the reaction AlClI2* → AlI2* + Cl* on Al/Ir-terminated IrAl(110) / rev-vdW-DF2 (remark: this method missed its lab check; further bonds break past the saddle) / activation barrier from the adsorbed reactant 0.79 eV / energy of the transition state relative to the gas-phase reactant -2.43 eV
scission of surface-bound CNH2 into surface-bound NH2 and a carbon adatom on the Si termination of NiSi2(111) / r2SCAN+rVV10//rev-vdW-DF2 (remark: the same calculation in rev-vdW-DF2 missed its lab check) / activation barrier from the adsorbed reactant 0.95 eV
dissociation of adsorbed HCO into adsorbed CH and O on O-precovered Ir(111) (7.8 O atoms per nm²), surface cell area 1.03 nm² / optB88-vdW//rev-vdW-DF2 (remark: the same calculation in rev-vdW-DF2 missed its lab check on clean surfaces' barriers) / activation barrier from the adsorbed reactant 1.89 eV / reverse activation barrier from the separately adsorbed products 0.93 eV / energy of the transition state less that on the clean surface, both relative to the gas 1.31 eV
the reaction cyclo[C(CC)CCC(CH)CHCH]* → cyclo[C(C)CCC(CC)CHCH]* + H* on Ru(10-15) / r2SCAN+rVV10//rev-vdW-DF2 (remark: the same calculation in rev-vdW-DF2 missed its lab check) / activation barrier from the adsorbed reactant 0.81 eV
reaction Al(EtCp)* → Al* + (EtCp)* on Al-terminated RuAl(100) / rev-vdW-DF2 (remark: this method missed its lab check; DFT didn't follow the whole path) / activation barrier from the adsorbed reactant 0.27 eV / energy of the transition state relative to the gas-phase reactant -0.72 eV
the reaction CHCHCHCHCH* → CHCHCCHCH* + H* on Si-terminated C49-TiSi2(021) (axes a < c < b) / optB88-vdW//rev-vdW-DF2 (remark: the same calculation in rev-vdW-DF2 missed its lab check; the barrier may be too low, as DFT didn't follow the whole path) / activation barrier from the adsorbed reactant 0.30 eV
C2H5* dissociation to CH3* + CH2* on Al3Ti(110)-Al / optB88-vdW//rev-vdW-DF2 (remark: the same calculation in rev-vdW-DF2 missed its lab check) / activation barrier from the adsorbed reactant 1.68 eV
the reaction MoCp(CO)2(NO)* → MoCp(CO)2* + NO* on Mo(110) precovered with 1.7 (Cp) per nm², 1.75 nm² cell / optB88-vdW//rev-vdW-DF2 (remark: the same calculation in rev-vdW-DF2 missed its lab check on clean surfaces' barriers; an adsorbed state may be short-lived; it may split as it lands; the barrier may be too high, as the path starts above the reactants' lowest state) / activation barrier from the adsorbed reactant 0.73 eV
H-transfer step from adsorbed CHC to the W(110) surface, CHC* → C2* + H* / RPBE//rev-vdW-DF2 / activation barrier from the adsorbed reactant 1.08 eV
dissociation of adsorbed CpH into adsorbed Cp and H on Rh(211) / r2SCAN+rVV10//rev-vdW-DF2 (remark: the same calculation in rev-vdW-DF2 missed its lab check; the slab's lower magnetic state isn't used) / activation barrier from the adsorbed reactant 0.55 eV / energy of the transition state relative to the gas-phase reactant -2.58 eV
the reaction CH2C(O)NC* → CH2CO* + CN* on Ni(111) / r2SCAN+rVV10//rev-vdW-DF2 (remark: the same calculation in rev-vdW-DF2 missed its lab check) / activation barrier from the adsorbed reactant 0.66 eV
the reaction Co(NO)* → Co* + NO* on Co/Si-terminated CoSi(100) precovered with 15.4 Si per nm², 1.17 nm² cell / RPBE//rev-vdW-DF2 (remark: the surface itself rearranges; the program warned about an electronic state; the layer rearranges into a higher form than its reference, and a lower one may exist) / activation barrier from the adsorbed reactant 0.83 eV / energy of the transition state less that on the clean surface, both relative to the gas -0.69 eV